Calculated properties

crystal  case  method  remark  result
C₂H₆ on chlorinated monoclinic HfO₂(1̄11) with 2.3 terminal and 6.9 bridging Cl per nm²  not dissociated, surface concentration 0.76E14 cm-2  HSE06-D3//r2SCAN+rVV10  not checked against measurements  adsorption energy, negative when adsorption is favourable -0.28 eV
amorphous SiO₂ surface with an F coverage of 4.1 nm⁻²  etch step (*O)3SiF + Cl(g) → (*O)2SiClF + *O• (Cl• breaking the Si-O back bond, from the Si side), starting geometry around one Si atom: Si-F bond of 1.56 Å, Si-O bonds of 1.61, 1.62 and 1.63 Å, in a cell of 1.45 nm²  HSE06-D3(BJ)//r2SCAN+rVV10 with a CCSD(T) cluster correction  this method missed its lab check on barriers; one patch of a glass that a learned potential made; one site of one small amorphous model; semilocal DFT tends to lower or remove radicals' barriers; the surface is metastable, as it has a lower form; without the halogen atom's spin-orbit coupling  energy of the transition state relative to the isolated reactants 1.41 eV